Compound & Space group & Method & ΔH$_f$ [eV/atom] \\
\hline
Mg2Ga4Ge & I4/mmm & r²SCAN & -0.1 \\
tetragonal Cd1 F2 I2 K2 & I4/mmm & r2SCAN+rVV10 & -2.0 \\
cubic Au1 La1 Pt4 & F-43m & r²SCAN & -0.8 \\
tetragonal Cs3 F7 Tc1 & P4/mbm & r²SCAN & -2.9 \\
tetragonal Pd4 Sn1 Sr2 Zn3 & P-4m2 & r²SCAN & -0.6 \\
cubic Bi1 In1 Sn1 & F-43m & r2SCAN+rVV10 & 0.2 \\
monoclinic Li2 Ni1 O3 & C2/m & r2SCAN+U & -1.6 \\
BaHoAgSe3 & Cmcm & r2SCAN+rVV10 & -1.8 \\